First-principles data

clean (0001) surface of ruthenium, C atom (bonded to H, N and C, and to Ru of the surface; one of 2 alike) of intact adsorbed pyridine, surface concentration Γ = 0.99 nm⁻² by PBEsol ΔSCF on r2SCAN+rVV10 geometries (remark: not checked against measurements) -> core-level C 1s binding-energy shift (relative to C bonded to H, N and C in gaseous pyridine, after adding the adsorbate-free surface's work function) -1.05 eV
pristine AlN (101̄0) facet, surface Al atom (bonded to 3 N, and to O of the adsorbate; 0.1 Å above the adsorbate-free surface's top heavy atom) beside reacted EtOH (split into C2H5O (on Al) and H (on N)), surface concentration Γ = 1.08 nm⁻² by r2SCAN ΔSCF on r2SCAN+rVV10 geometries (remark: its lab check passed, but had no case like this; its calibration, in a metal, may not carry over; other products may be lower) -> core-level Al 2p3/2 binding energy (from the vacuum level of the adsorbate-free surface, calibrated to one measured line) 77.91 eV
gas-phase reaction AsH2Cl → AsH2 + Cl by ωB97M(2)//PBE0-D3(BJ) -> bond dissociation enthalpy at 298 K 307.2 kJ/mol
asymmetric CSL boundary of fcc Ir with an O interstitial, Σ75, 52.2°, (3 4̄ 0)/(2 1̄1 10), MLIP stability rank 42/132 (rank 1 most stable), solute coverage 0.9 atoms/nm² by PBEsol + Landauer transport (remark: the same calculation in r2SCAN missed its lab check on pure metals' clean boundaries) -> specific resistance added to the clean boundary's 0.049 fΩ m², specific resistance 0.621 fΩ m², mean electron reflection probability (incident from the (3 -4 0) grain) 56.3 %, mean electron reflection probability (incident from the (2 -11 10) grain) 55.6 %, Landauer conductance per area 0.9004 ×10¹⁵ S/m²
hexagonal Zr₄Al₃ (P6/mmm), V_Zr center by r2SCAN (remark: this method missed its lab check on diffusion in compounds; a lower path may exist; uses lower magnetic states in which it wasn't relaxed) -> migration barrier (in the basal plane) 2.96 eV, activation energy of diffusion, formation plus migration (in the basal plane, stoichiometric crystal at 300 °C) 5.28 eV, migration barrier counted from the lowest metastable state on its path (in the basal plane) 1.44 eV
Ti_W in free-standing monolayer 2H-WS₂ by HSE06 (remark: not checked against measurements) -> formation energy when neutral (from hcp Ti and bcc W) -0.25 eV
clean (101)-oriented anatase-type TiO₂ surface, surface Ti atom (bonded to 5 O, and to O of the adsorbate; 0.6 Å below the adsorbate-free surface's top heavy atom) beside intact adsorbed MoO2Cl2, surface concentration Γ = 0.86 nm⁻² by HSE06 ΔSCF on r2SCAN+rVV10 geometries (remark: its lab check passed, but had no case like this; partly dissociated, with a bond stretched by over 18%; its calibration, in a metal, may not carry over; less sure for a transition metal in a compound) -> core-level Ti 2p3/2 binding energy (from the vacuum level of the adsorbate-free surface, calibrated to one measured line) 463.73 eV
reaction SiH2I2* → SiH2I* + I* on Si-terminated PtSi(011) (axes b < a < c) precovered with 6.3 Cl per nm², cell cross-section 1.58 nm^2 by RPBE//rev-vdW-DF2 (remark: the barrier may be too high, as the path starts above the reactants' lowest state; the layer rearranges into a higher form than its reference, and a lower one may exist) -> energy of the transition state relative to the gas-phase reactant 3.04 eV